| compound | space group | method | result | experimental value |
|---|---|---|---|---|
| Ba2OTe | P4/nmm | HSEsol | calculated electronic band gap 2.51 eV | optical gap 3.0 eV (approximate value) |
| LiMg2AlO4 | Cmmm | r2SCAN | ΔEf -2.96 eV per atom | - |